First-principles data

HSE06-D3(BJ)//r2SCAN+rVV10 gives the reaction SiH3Cl(g) → SiH3* + Cl* (dissociative adsorption) at two bonded surface atoms (bare Si and bare Si) on H/Si(110) surface, H-covered everywhere but the reaction site (1.25 nm² simulation cell) (remark: r2SCAN+rVV10 missed its lab check on barriers) a forward reaction barrier from the adsorbed state of 0.11 eV, a ΔE_TS with reactants at infinite separation as reference of -0.40 eV, a reverse barrier of 2.14 eV and an overall activation energy, largest rise from any state to a later one of 0.11 eV. r2SCAN+rVV10 gives the reaction O-H* + Ru(cymene)(chd) → O-Ru(cymene)(chd·H)* (Ru(cymene)(chd) = (1,3-cyclohexadiene)(p-cymene)ruthenium) on methylated amorphous SiO2 (a model of SiOCH), with 2.8 Si-CH3 and 1.4 OH per nm² (1.45 nm² cell) (remark: this method missed its lab check on barriers; a lower path may exist; one patch of a glass that a learned potential made; the slab may have a lower form) a transition-state energy relative to the adsorbed state of 0.94 eV and a ΔE‡ relative to the separated reactants of 0.00 eV.